Ru replacing W at the (114)[1-10] STGB in C11b WSi2, 0.82 nm² per solute atom by PBEsol (remark: not checked against measurements) -> energy of the solute at its most stable segregation site minus that on a substitutional site in bulk WSi2 -1.25 eV